Simulation summary

formula & symmetry & system & method & remark & result \\
\hline
gas-phase dissociation TaF5(OMe2) → TaF5 + Me2O & - & - & PBE0-D3(BJ)//ωB97X-D3(BJ) & not checked against measurements & bond dissociation energy at 0 K 1.00 eV \\
alpha-quartz SiO2 & - & interstitial Cu, charge +2, spin 1/2, about C1 symmetry, nucleus: Si with 4 O at 1.57 to 1.69 Å, 2.76 Å from the atom with the most spin, the lower in isotropic coupling's size of 2 such & PBEsol on HSE06 geometries & the isotropic part lacks core polarization & ²⁹Si Fermi contact term 4.90 MHz; axial spin-dipolar term b of the ²⁹Si A-tensor (A∥ = a_iso + 2b) -0.40 MHz \\
WSi2 & I4/mmm & Ru migration by the interstitial mechanism & PBEsol on r²SCAN geometries & not checked against measurements & in-plane migration barrier, (001) plane 2.80 eV; barrier to long-range 3D migration 3.07 eV \\
α-Al2O3 & - & interstitial Ru, μ_tot(q = 0) = 2 μB, μ_tot(q = -1) = 1 μB & DD-r²SCAN + one-dimensional multiphonon theory with HSE06 coupling & the spin is unsure; a lower electronic state was found; one charge is never the lowest (negative U); one vibration describes it poorly; from an extrapolated curve; such values missed their lab check badly, and real capture can be far faster & electron trapping cross-section at 300 K, direct multiphonon mechanism, trap charge 0 before capture 9.4e-20 cm² \\
bare Co(0001) & - & intact adsorbed pyrrole, coverage 1.19 per nm² & r²SCAN on r²SCAN+rVV10 geometries & - & post-adsorption work function φ 3.47 eV \\
a free-standing (111) film of 3 cation layers cut from cubic P-43m HfO2 & - & bare, held to its symmetry & r²SCAN+rVV10 & not checked against measurements & ΔE_bulk of the parent phase relative to the m-phase (P21/c) 152.1 meV per cation \\
4H-SiC & - & Ru on the Si site, energetically preferred configuration in each charge state & DD-r²SCAN & not checked against measurements & defect relaxation volume in charge state +1 at EF = E_VBM 4.4 Å^3; relaxation volume for q = +1, EF at the CBM 4.9 Å^3; ∂E^f/∂ε_biax, (001) plane, tensile ε > 0, q = +1, EF = VBM -153 meV/%; dE_f/dε for uniaxial stress ∥ [100] (ε > 0 in tension, q = +1, EF = E_VBM, min. over orientations) -65 meV/%; upper limit over orientations of the formation energy vs. tensile strain slope, uniaxial stress along [100], charge +1, Fermi energy at the valence band edge -52 meV/% \\
melt-quenched amorphous InGaZnO4 (quench rate 3 K/ps) & - & O atom (bonded to 1 In, 1 Ga and 1 Zn; 3.18 Å from the defect) at an O vacancy (charge +2; the missing O was bonded to 3 In and 1 Zn; nearest metals In at 2.2 Å, In at 2.3 Å, In at 2.6 Å, Zn at 2.7 Å and Ga at 3.1 Å) & HSE06 on r²SCAN geometries & such values missed their lab check; a learned potential made the glass & oxygen-17 quadrupolar coupling C_Q 4.53 MHz \\
polar orthorhombic ZrO2 whose cation sites are 6.25% Al and 6.25% Sc, with 3.12% of the O sites vacant to compensate & - & σ = 0, single SQS configuration, Zr28Al2Sc2O62 & HSE06 & not checked against measurements; the polar phase is strongly distorted; a more distorted form of the stress-free polar phase is lower & computed energy gap (counting any defect levels) 5.30 eV \\
wurtzite GaN co-doped with Ca (33.3% of cation sites) and Ta (16.7% of cation sites) & - & σ = 0, single SQS configuration, Ga24Ca16Ta8N48 & HSE06 & the same calculation in r2SCAN+rVV10 missed its lab check & ε∞ (E ⊥ c) 5.30; optical dielectric constant along the c-axis 5.29 \\
Y in place of Hf paired with a vacancy of O at the 180° domain wall on (010) in polar orthorhombic (Pca21) Hf0.5Zr0.5O2 & - & with the tetragonal pattern reversed and the polar layers in register, which is locally Pbca, cations ordered in planes that alternate along c, charge +1, defect at (0, 0, 0) and (-0.25, -0.25, -0.25) of the non-polar parent's cell, 3-fold O site, one defect per 53 Å² of wall & LDA on r²SCAN+rVV10 geometries & not checked against measurements; uncorrected for its images' field, which can attract the wall & binding energy between defect and domain wall, Eb > 0 for attraction -0.013 eV; abs(ΔE) between the two domains 0.750 eV \\
HF-mediated Ge–O bond scission in the GeO2 model cluster GeCl2(OH)-OGeH3 in water & - & microsolvated by 3 extra waters, 1 mol/L etchant, associative route & PBE0-D3(BJ)/SMD//B3LYP-D4 & this method missed its lab check; the change with temperature is unreliable; the vibrations don't confirm a saddle & log10 of the per-bond transition state theory rate in s⁻¹ at 80 °C in 1 M etchant 5.2 \\
process HF + SiH(OH)(GeH3)2 → SiF(OH)(GeH3)2 + H2 in the aqueous phase & - & undissociated solutes at 1 mol L⁻¹ in pure water, no explicit solvent molecules & PBE0-D3(BJ)/SMD//B3LYP-D4 & checked against only a few measurements; the continuum hydrates HF too weakly & change in Gibbs energy on reaction at 25 °C -98.8 kJ/mol \\
reaction Ru(C6H6)(tmm)* + O* → Ru(CH2C(CH)CH2)(C6H6)* + OH* on Ru(0001) & - & tmm: trimethylenemethane & rev-vdW-DF2 & - & stretched C-H bond length in the TS geometry (bond breaking) 1.52 Å; H-O separation at the saddle point for the nascent bond 1.30 Å; ν_imag of the transition state (magnitude, slab frozen) 1485 1/cm; Q_ads^TS (Bader, net) -0.66 e; ZPE difference between transition state and initial state -0.13 eV \\
electron-impact ion-pair formation from gas-phase RuO(OH) giving Ru(OH)⁺ and O⁻ & - & - & PBE0-D3(BJ)//ωB97X-D3(BJ) & not checked against measurements; a ground state's spin is unsure & 0 K thermochemical limit for the reaction 11.28 eV \\
Cu(111) without adsorbates & - & one impact of a neutral 35 eV Ar atom, incidence: normal, aim offset: 0.1 Å from the highest Cu, impact parameters: 0.10 Å (Cu, top) and 1.36 Å (Cu, 2.1 Å below top), slab: 0 K, depth origin: highest host atom (negative = above) & r²SCAN molecular dynamics & one trajectory, not a mean & potential energy change at 38.2 fs 12.36 eV; potential energy change at 54.9 fs 8.34 eV; potential energy change at 69.2 fs 15.82 eV; potential energy change at 83.9 fs 14.63 eV; potential energy change at 98.6 fs 18.26 eV; potential energy change at 139.7 fs 17.65 eV \\